Computed values

DFT-HSE06 gives an O vacancy with added N near the interface of amorphous HfO2 on amorphous In3GaZn2O8 (0.0 Å into the amorphous HfO2 from interface 2) (remark: one site in one model; one charge is only metastable; the glass itself may hold the carrier; includes a wider rearrangement of the stack; this method missed its lab check) a transition level above valence band of amorphous In3GaZn2O8 (+2/+1) of 2.30 eV.

DFT-r2SCAN gives an O vacancy near the interface of amorphous Al2O3 on amorphous In3GaZn2O8 (3.9 Å into the amorphous In3GaZn2O8 from interface 1, at a site bonded to 1 Ga + 2 In + 1 Zn) (remark: one site in one model; one charge is only metastable; the glass itself may hold the carrier; the defect moves or rebonds away from this site; not converged with the cell's size; a lower structure may be missing; the same calculation in HSE06 missed its lab check) a transition level above valence band of amorphous In3GaZn2O8 (+2/0) of 2.05 eV.